r2SCAN+rVV10 predicts that neutral B_Mn in B2 Mn1 O6 Sr1 (space group R3̄) (40-atom cell) has a total magnetization of the cell of 8 Bohr magnetons and a maximum local spin moment of 2.608 Bohr magnetons.